First-principles data

Compound, Symmetry, Theory, Electronic density of states near the Fermi level (within about 0.2 eV) [states/eV per atom], G_VRH [GPa], Hill Young's modulus E_H [GPa], Elastic constant C11 [GPa], Elastic constant C12 [GPa], Elastic constant C13 [GPa]
La4InGa3, R-3m, PBEsol, 0.620, 26.20, 68.22, 101.2, 42.93, 27.90